Calculated properties

1. the aqueous reaction HOCl + GeH4 → HCl + GeH3(OH), undissociated molecules at 1 mol/L in pure water, no explicit solvent: PBE0-D3(BJ)/SMD//B3LYP-D4 (remark: checked against only a few measurements) Gibbs free energy change for the reaction at 25 °C -267.6 kJ mol⁻¹
2. the aqueous reaction SiHF3 + HOCl → HCl + SiF3(OH), undissociated molecules at 1 mol/L in pure water, no explicit solvent: ωB97M-V/C-PCM//B3LYP-D4 (remark: checked against only a few measurements) Gibbs free energy change for the reaction at 25 °C -358.4 kJ mol⁻¹
3. CH₃COOH(aq) + Si(OH)(NHSiH₃)₃(aq) → Si(OH)(NHSiH₃)₂(OC(O)(CH₃))(aq) + SiH₃(NH₂)(aq), 1 M undissociated species in pure water, implicit solvent only: ωB97M-V/SMD//B3LYP-D4 (remark: checked against only a few measurements) Gibbs free energy change for the reaction at 25 °C -15.2 kJ mol⁻¹, ΔE_elec of reaction -13.8 kJ mol⁻¹
4. transformation of Br₂ plus AlCl₂(PH₂)(H₂O) into PH₂Br plus AlBrCl₂(H₂O) under aqueous conditions, 1 M undissociated species in pure water, implicit solvent only: LC-ωPBE-D3(BJ)/SMD//B3LYP-D4 (remark: checked against only a few measurements) Gibbs free energy change for the reaction at 25 °C -228.4 kJ mol⁻¹
5. transformation of NH₂OH plus SiH₃(GeH₃) into SiH₂(GeH₃)(ONH₂) plus H₂ under aqueous conditions, 1 M undissociated species in pure water, implicit solvent only: LC-ωPBE-D3(BJ)/SMD//B3LYP-D4 (remark: checked against only a few measurements) Gibbs free energy change for the reaction at 25 °C -35.4 kJ mol⁻¹
6. reaction in water with H₂O and TiF₃(OSi(OH)₃) as reactants and Si(OH)₄ and TiF₃(OH) as products, 1 M undissociated species in pure water, implicit solvent only: ωB97M-V/SMD//B3LYP-D4 (remark: checked against only a few measurements) Gibbs free energy change for the reaction at 25 °C -0.8 kJ mol⁻¹, ΔE_elec of reaction 22.0 kJ mol⁻¹
7. forward reaction of the aqueous equilibrium Si(OH)₃(OC(O)(CH₃)) + H₂O ⇌ CH₃COOH + Si(OH)₄, 1 M undissociated species in pure water, implicit solvent only: ωB97M-V/C-PCM//B3LYP-D4 (remark: checked against only a few measurements) Gibbs free energy change for the reaction at 25 °C -23.3 kJ mol⁻¹
8. reaction in water with HF and Si(OH)₃(SiH(SiH₃)₂) as reactants and SiF(OH)₃ and SiH₂(SiH₃)₂ as products, 1 M undissociated species in pure water, implicit solvent only: PBE0-D3(BJ)/SMD//B3LYP-D4 (remark: checked against only a few measurements; the continuum hydrates HF too weakly) Gibbs free energy change for the reaction at 25 °C -133.4 kJ mol⁻¹
9. the aqueous reaction CH3C(O)OOH + Si(OH)3(Si(SiH3)3) → CH3COOH + Si(OH)3(OSi(SiH3)3), undissociated molecules at 1 mol/L in pure water, no explicit solvent: PBE0-D3(BJ)/SMD//B3LYP-D4 (remark: checked against only a few measurements) Gibbs free energy change for the reaction at 25 °C -483.0 kJ mol⁻¹
10. transformation of NH₂OH plus SiH₂(GeH₃)₂ into SiH(GeH₃)₂(ONH₂) plus H₂ under aqueous conditions, 1 M undissociated species in pure water, implicit solvent only: ωB97M-V/C-PCM//B3LYP-D4 (remark: checked against only a few measurements) Gibbs free energy change for the reaction at 25 °C -41.8 kJ mol⁻¹
11. transformation of S(O)₂(OH)(OOH) plus SiH₂(OH)(GeH₃) into H₂SO₄ plus SiH₂(OH)(OGeH₃) under aqueous conditions, 1 M undissociated species in pure water, implicit solvent only: DLPNO-CCSD(T)/CBS//B3LYP-D4 plus ωB97M-V/SMD solvation (remark: checked against only a few measurements) Gibbs free energy change for the reaction at 25 °C -488.1 kJ mol⁻¹
12. transformation of SiF₃(SiH₂F) plus H₂O₂ into SiF₃(OSiH₂F) plus H₂O under aqueous conditions, 1 M undissociated species in pure water, implicit solvent only: ωB97M-V/SMD//B3LYP-D4 (remark: checked against only a few measurements) Gibbs free energy change for the reaction at 25 °C -575.2 kJ mol⁻¹, ΔE_elec of reaction -591.6 kJ mol⁻¹
13. transformation of H₂O₂ plus AlCl₂(PH₂)(H₂O) into H₂O plus AlCl₂(OPH₂)(H₂O) under aqueous conditions, 1 M undissociated species in pure water, implicit solvent only: r²SCAN-D4/SMD//B3LYP-D4 (remark: checked against only a few measurements) Gibbs free energy change for the reaction at 25 °C -397.9 kJ mol⁻¹
14. the aqueous reaction H2O2 + Si(OH)3(OSc(OH)2(H2O)) → Sc(OH)2(OOH)(H2O) + Si(OH)4, undissociated molecules at 1 mol/L in pure water, no explicit solvent: ωB97M-V/SMD//B3LYP-D4 (remark: checked against only a few measurements) Gibbs free energy change for the reaction at 25 °C 5.2 kJ mol⁻¹, ΔE_elec of reaction 12.5 kJ mol⁻¹
15. conversion of In(OH)₂(NHInF(OH)(H₂O))(H₂O) into InF(OH)(OOH)(H₂O) and In(OH)₂(NH₂)(H₂O) by reaction with H₂O₂ in water, 1 M undissociated species in pure water, implicit solvent only: LC-ωPBE-D3(BJ)/SMD//B3LYP-D4 (remark: checked against only a few measurements) Gibbs free energy change for the reaction at 25 °C 26.4 kJ mol⁻¹
16. conversion of Ga(OH)₂(OGaCl₂(H₂O))(H₂O) into GaCl₃(H₂O) and Ga(OH)₃(H₂O) by reaction with HCl in water, 1 M undissociated species in pure water, implicit solvent only: r²SCAN-D4/SMD//B3LYP-D4 (remark: checked against only a few measurements) Gibbs free energy change for the reaction at 25 °C -13.1 kJ mol⁻¹
17. transformation of SiF₃(SiH₂CH₃) plus HF into SiH₃(CH₃) plus SiF₄ under aqueous conditions, 1 M undissociated species in pure water, implicit solvent only: DLPNO-CCSD(T)/CBS//B3LYP-D4 plus ωB97M-V/SMD solvation (remark: checked against only a few measurements; the continuum hydrates HF too weakly) Gibbs free energy change for the reaction at 25 °C -133.0 kJ mol⁻¹
18. the aqueous reaction HF + Al(OH)2(PH2)(H2O) → PH3 + AlF(OH)2(H2O), undissociated molecules at 1 mol/L in pure water, no explicit solvent: ωB97M-V/SMD//B3LYP-D4 (remark: checked against only a few measurements; the continuum hydrates HF too weakly) Gibbs free energy change for the reaction at 25 °C -151.2 kJ mol⁻¹, ΔE_elec of reaction -144.5 kJ mol⁻¹
19. transformation of H₂O plus Si(OH)₃(PH₂) into Si(OH)₄ plus PH₃ under aqueous conditions, 1 M undissociated species in pure water, implicit solvent only: DLPNO-CCSD(T)/CBS//B3LYP-D4 plus ωB97M-V/SMD solvation (remark: checked against only a few measurements) Gibbs free energy change for the reaction at 25 °C -95.8 kJ mol⁻¹
20. transformation of SiF₃(NHBH₂) plus HF into BH₂(NH₂) plus SiF₄ under aqueous conditions, 1 M undissociated species in pure water, implicit solvent only: PBE0-D3(BJ)/SMD//B3LYP-D4 (remark: checked against only a few measurements; the continuum hydrates HF too weakly) Gibbs free energy change for the reaction at 25 °C -64.9 kJ mol⁻¹